DFT results

Q: What does r²SCAN give for RuRbCsF6 in P312?
A: The volume magnetization μ_0M is 0.11 T.

Task: estimate the r²SCAN result for Nb5TiSb2 in P-4m2.
Answer: DOS at E_F with SOC 0.97 per eV per atom